DFT results

* iron dititanate (#15): r2SCAN+U crystal density 4.45 g/cm³, signed distance to the hull of all other phases (positive above) 18 meV per atom
* WRh7Se36Cl24 (#1): r2SCAN+rVV10 crystal density 4.30 g/cm³, signed distance to the hull of all other phases (positive above) 33 meV per atom, E_coh 3.08 eV per atom
* Y10S19 (#86): r2SCAN+rVV10 crystal density 4.24 g/cm³, signed distance to the hull of all other phases (positive above) -10 meV per atom, E_coh 5.63 eV per atom
* SnTi4O10 (#2): r2SCAN meta-GGA crystal density 4.83 g/cm³, signed distance to the hull of all other phases (positive above) 30 meV per atom, E_coh 6.36 eV per atom
* ZnCa2Ba (#99): r2SCAN meta-GGA crystal density 3.09 g/cm³, signed distance to the hull of all other phases (positive above) 27 meV per atom, E_coh 2.02 eV per atom, electronic DOS g(EF) 0.76 per eV per atom
* Ir4Ca3Si4 (#217): r2SCAN meta-GGA crystal density 8.14 g/cm³, signed distance to the hull of all other phases (positive above) -11 meV per atom, E_coh 5.82 eV per atom, electronic DOS g(EF) 0.46 per eV per atom
* Tl2GeO3 (Cmc21): r2SCAN meta-GGA crystal density 7.79 g/cm³, signed distance to the hull of all other phases (positive above) 21 meV per atom, E_coh 4.05 eV per atom
* SnTi5 (#63): r2SCAN meta-GGA crystal density 5.56 g/cm³, signed distance to the hull of all other phases (positive above) 17 meV per atom, E_coh 4.66 eV per atom, electronic DOS g(EF) 0.63 per eV per atom
* TiAg3 (P4/nmm): r2SCAN meta-GGA crystal density 8.96 g/cm³, signed distance to the hull of all other phases (positive above) 2 meV per atom, E_coh 3.35 eV per atom, electronic DOS g(EF) 0.32 per eV per atom
* GaLaOS2 (#57): r2SCAN meta-GGA crystal density 5.16 g/cm³, signed distance to the hull of all other phases (positive above) 13 meV per atom, E_coh 5.26 eV per atom
* Mn2CrB4 (#71): r2SCAN meta-GGA crystal density 6.01 g/cm³, signed distance to the hull of all other phases (positive above) 2 meV per atom, E_coh 5.38 eV per atom, electronic DOS g(EF) 0.37 per eV per atom
* bismuth selenide (#166): DFT-LDA crystal density 8.00 g/cm³, signed distance to the hull of all other phases (positive above) -65 meV per atom, electronic DOS g(EF) 0.00 per eV per atom; vs experiment: density = 7.51 g/cm³ (tetradymite)
* AlMnPt2 (#139): r2SCAN meta-GGA crystal density 13.37 g/cm³, signed distance to the hull of all other phases (positive above) 54 meV per atom, E_coh 5.43 eV per atom, electronic DOS g(EF) 0.26 per eV per atom
* PdSbAs (#198): r2SCAN meta-GGA crystal density 8.13 g/cm³, signed distance to the hull of all other phases (positive above) 11 meV per atom, E_coh 3.51 eV per atom, electronic DOS g(EF) 0.25 per eV per atom
* HfSr6O8 (#225): r2SCAN meta-GGA crystal density 5.31 g/cm³, signed distance to the hull of all other phases (positive above) 24 meV per atom, E_coh 5.83 eV per atom
* pyrochlore lutetium stannate: r2SCAN meta-GGA crystal density 8.47 g/cm³, signed distance to the hull of all other phases (positive above) -27 meV per atom, E_coh 5.94 eV per atom
* scheelite-type lanthanum arsenate: r2SCAN+rVV10 crystal density 5.83 g/cm³, signed distance to the hull of all other phases (positive above) -203 meV per atom, E_coh 5.77 eV per atom
* Cu2O(SeO3) (P21/c): r2SCAN meta-GGA crystal density 5.08 g/cm³, signed distance to the hull of all other phases (positive above) -3 meV per atom, E_coh 3.89 eV per atom
* Au16Pd8La4H (#123), no spin: r2SCAN meta-GGA crystal density 14.02 g/cm³, E_coh 4.16 eV per atom, electronic DOS g(EF) 0.264 per eV per atom
* TiCrO4 (#65): r2SCAN+U crystal density 4.51 g/cm³, signed distance to the hull of all other phases (positive above) 52 meV per atom, electronic DOS g(EF) 0.09 per eV per atom
* Ba7YbO16 (#8): PBE0 crystal density 5.83 g/cm³, signed distance to the hull of all other phases (positive above) 108 meV per atom
* Pd4Ce3Si4 (#71): r2SCAN meta-GGA crystal density 7.31 g/cm³, signed distance to the hull of all other phases (positive above) 0 meV per atom, E_coh 5.22 eV per atom, electronic DOS g(EF) 0.90 per eV per atom
* K4IrO5 (C2): r2SCAN meta-GGA crystal density 3.92 g/cm³, E_coh 3.79 eV per atom
* BiIn4Te2 (#141): r2SCAN+rVV10 crystal density 6.77 g/cm³, signed distance to the hull of all other phases (positive above) 124 meV per atom, E_coh 2.73 eV per atom, electronic DOS g(EF) 0.43 per eV per atom